[r2SCAN on r2SCAN+rVV10 geometries] amorphous HfSiO4, reaction Hf-O + NH3 → Hf-NH2 + H-O of one molecule with one Hf-O bond, at one 1.93 Å bond picked for a low transition state, with the attacked Hf bonded to 6 O, and the leaving O to 2 Hf at an angle of 144° to the bond (remark: barely checked against measurements; a learned potential made the glass; other bonds change too; probably about 0.2 eV too low, to judge by coupled cluster on molecules; the search is unsure in glasses with a metal; includes the molecule's move from another atom, where it may react more easily; the attacked bond doesn't fully break): barrier to reaction from the molecule's energetically most favourable state beside the bond = 0.43 eV
[rev-vdW-DF2] splitting of chemisorbed SiHI into adsorbed SiI and a hydrogen adatom on Si-terminated MoSi₂(112) with the tetragonal structure (remark: this method missed its lab check; the surface itself rearranges): activation energy (Ea) relative to the adsorbed reactant state = 0.56 eV
[r2SCAN+rVV10] (100) surface of Si₀.₅Ge₀.₅ whose dimers each carry OH on silicon and H on germanium, on alternate sides of the row, etch step (*Ge)(*GeH)(*Si)Si(OH) + HF(g) + HF(g) → (*Ge)(*GeH)SiF(OH) + *SiH + HF(g) (HF breaking the Si-Si back bond, with a second HF as the proton's relay), initial d(Si–O) = 1.66 Å, d(Si–Si) = 2.36 Å, d(Si–Ge) = 2.40 and 2.47 Å at the reacting Si, 2.36 Å bond cleaved, 1.22 nm² supercell (remark: one random arrangement of the alloy): barrier ZPE correction (referenced to the adsorbed initial state) = -0.17 eV, ZPE correction to the transition-state energy relative to the separated reactants = 0.00 eV, zero-point vibrational energy (ZPVE) correction to the coadsorption energy of the two unreacted molecules = 0.17 eV, zero-point contribution to ΔE_rxn from separated reactants to separated products = 0.03 eV
[RPBE//r2SCAN+rVV10] initially bare Cu(111), after adsorbing 18.2 O per nm², reaction H2O(g) → O(surface) + H2(g), 0.66 nm² cell (remark: r2SCAN+rVV10 missed its lab check; a rebuilt layer, which a real surface needn't reach; r2SCAN+rVV10's magnetism here may be an artefact): avg. reaction energy, zero to current coverage = 1.47 eV
[r²SCAN] zinc-blende aluminium arsenide (F-43m, cubic), substitutional Ca impurity at the Al site: calcium Bader net charge at a total defect charge of +1 = 1.42 e, calcium Bader net charge at a total defect charge of -1 = 1.39 e
[rev-vdW-DF2//r2SCAN+rVV10] EtSH adsorbed on bare hexagonal La2O3(0001), coverage 0.83 per nm², reacted: split into C2H5S (on La) and H (on O), 1 S-H bond opened (remark: not checked against measurements; other products may be lower): adsorption energy of the reacted state relative to the gas-phase molecule (negative if exothermic) = -1.08 eV
[PBE0-D3(BJ)] the gas-phase reaction [ZnMe(OtBu)]2 → 2 ZnMe(OtBu) (remark: not checked against measurements): ΔH_diss(298 K) = 154.4 kJ/mol, entropy of reaction at 298 K and 1 bar = 192 J/(mol K)
[ωB97M-V/SMD//B3LYP-D4] first transition state in the aqueous cleavage of the Ga-O bond of Ga(OH)2(H2O)-OIn(OH)2(H2O) (a cluster model of an oxide of In, Ga, Zn or Sn, such as IGZO or ITO) by HF with H3O⁺, 3 further explicit waters, etchant at 1 mol/L, its parts already together, a path on which the metal first binds the new group; at this point: Ga-F forms: WBI of the Ga–O bond to the leaving group = 0.53, central Ga atomic charge (IAO) = 1.38 e, partial charge on the leaving oxygen from intrinsic atomic orbital analysis = -0.86 e, Ga-F Wiberg bond order (forming bond) = 0.15
[RPBE//rev-vdW-DF2] conversion of Al(CH₃CH(CH₂)CH₃)3* and IrF₆* into Al(CH₃CH(CH₂)CH₃)3F* and IrF₅* on aluminum/iridium-terminated IrAl(110) (remark: this method puts whole depositions too far uphill; the surface itself rearranges; a bond is so stretched that an adsorbate may be little more than its pieces): reaction energy with each species adsorbed separately = -3.16 eV
[PBEsol on HSE06 geometries] rutile (titanium(IV) oxide), vacancy on the O sublattice, charge 0, spin 1, about C1 symmetry, nucleus: Ti with 6 O at 2.00 to 2.03 Å, with the most spin: N↑ − N↓ in the atom's Voronoi cell = 0.371 electrons
[HSE06 on r2SCAN geometries] amorphous In-Ga-Zn-O (In:Ga:Zn = 3:1:2), H on metal at interstitial H (charge -1) (remark: such values missed their lab check, which had only other elements; a learned potential made the glass; some sites aren't minima in HSE06; some sites include a lasting rearrangement of the glass; most sites probably have a lower form): size of the quadrupole coupling C_Q of ²H (mean over the 8 sites where it's bonded to 1 In and 1 Zn) = 0.052 MHz
[ωB97M-V//ωB97X-D3(BJ)] gas-phase electron-impact dissociative ionization e + POBr₃ → POBr₂⁺ + Br + 2e (remark: not checked against measurements): thermochemical threshold at 0 K = 11.36 eV
[r2SCAN+rVV10] polar orthorhombic (Pca21) ZrO₂ with Dy on 12.5% of the cation sites and compensating vacancies on 3.12% of the O sites, zero pressure, one Zr₂₈Dy₄O₆₂ SQS (remark: a more distorted form of the stress-free polar phase is lower): effective coordination of Dy atoms = 6.8, mean interatomic distance from Dy to its bonded neighbors = 2.307 Å, effective coordination of Zr atoms = 6.5, mean interatomic distance from Zr to its bonded neighbors = 2.137 Å, effective coordination of O atoms = 3.3, mean interatomic distance from O to its bonded neighbors = 2.149 Å
[scalar-relativistic LDA] Cl–Zr pair (neutral atoms, isolated), lowest electronic state found, classical scattering, repulsive part of the potential, vs. center-of-mass energy (remark: not checked against measurements): momentum-transfer cross section at 100 eV = 3.99 Å², momentum-transfer cross section at 300 eV = 2.42 Å², momentum-transfer cross section at 1000 eV = 1.19 Å², momentum-transfer cross section at 3000 eV = 0.572 Å²
[HSE06 on r2SCAN geometries] lead monotelluride (Fm-3m, cubic), slip by 1/2[110] on the (001) plane, d = 3.27 Å between the atomic planes on either side of the cut (remark: not checked against measurements): γus (normal relaxation only) = 298 mJ/m²
[transition-state theory on r2SCAN+rVV10] a-Al₂O₃ with an OH site density of 7.2 sites/nm², reaction O-H* + CoCp2 → O-Co(C5H5)* + CpH (CoCp2 = bis(cyclopentadienyl)cobalt), cell footprint 1.11 nm², gas pressure set to 10 Pa (remark: this method missed its lab check on sticking probabilities; a spin crossing wasn't calculated; one patch of a glass that a learned potential made; the slab has a lower form): Arrhenius activation energy of the surface reaction starting from the adsorbed state at 250 °C = 1.22 eV, log10 of the prefactor of the reaction from the adsorbed state in s⁻¹ at 250 °C = 12.6, log10 k_fwd (k_fwd in s⁻¹, adsorbed reactant) at 250 °C = 0.9, log10(k_−1/s⁻¹) for the reverse step at 250 °C = 11.1, log10 γ (γ = reaction probability per collision) at 250 °C = -9.0